Crystal  Space group  System  Functional  Result
EuSrTi2O6  I-42m  at 4 GPa  mBEEF  net magnetic moment μ 0.70 μ_B/atom
tetragonal Lu5Se4S  I4/mmm  ε_biax = -3% in the (001) plane  HSE  density of states within about 0.2 eV of the Fermi energy 0.258 states/eV per atom
tetragonal Ga5AsSb4  I-4  using the In5AsSb4 cell parameters  SevenNet-0+D3(BJ) (machine-learned potential)  incompressibility 13 GPa
cubic VMnFeSn  F-43m  -  MACE-MPA-0 (machine-learned potential)  lowest zone-center optical phonon frequency (negative if imaginary) 171.3 cm^-1
monoclinic Sr3MoO6  P21/c  +2% (100) biaxial strain, out-of-plane dimension fixed  r²SCAN  E(ε) − E(0) 8.441 meV atom⁻¹; average in-plane stress (tensile positive) 4.693 GPa
rhombohedral Cs3TaSeTe3  R3m  -  r²SCAN  calculated energy band gap 1.97 eV
rhombohedral Pd2Te3  R-3m  -  PBEsol+DMFT  largest persistent d-electron local moment in the paramagnet 0.025 μB; instantaneous d-shell moment (maximum over sites) 0.788 μB; quasiparticle mass enhancement 1.024
Cs4TaSb3N8  P-4  -  r²SCAN  cell volume per atom 20.8 Å3/atom
monoclinic Ga2B3N5  Cm  ε_biax = -0.75% in the (010) plane  GGA-PBEsol  E(ε) − E(0) 2.084 meV atom⁻¹; average in-plane stress (tensile positive) -5.468 GPa
TiS3  P21/m  +5.4% shear strain between [100] and [010]  HSE06+D3  average distance from each atom to its closest neighbor 2.226 angstrom; shortest bond length from Ti to its first coordination sphere 2.438 angstrom; longest Ti–neighbour distance in the first coordination sphere 2.633 angstrom
orthorhombic YNi2Ga2  Fddd  -  r²SCAN  crystal density 6.926 g/cm^3; average distance from each atom to its closest neighbor 2.454 angstrom; a-axis length 5.159 angstrom; b 10.07 angstrom; unit-cell edge length c 12.77 angstrom; mean Ga-site bond distance (CN = 4) 2.349 angstrom
2H-NbS2  -  ε_biax = +0.75% in the (0001) plane  N12  density of states within about 0.2 eV of the Fermi energy 0.957 states/eV per atom
rhombohedral YGe3O6H3  R3m  using the ScGe3O6H3 cell parameters  B3LYP  calculated energy band gap 3.58 eV
orthorhombic W3MoS8  Imm2  at a pressure of 4 GPa  DFT-LDA  cell volume per atom 16.1 Å3/atom
triclinic CuAs2O6  P-1  uniaxial [010] strain of -1.6%  LMBJ  highest spin magnetic moment among all atomic sites 0.811 μB
Sn3HgS4  P-43m  -  LC-ωPBE  cell volume per atom 31.2 Å3/atom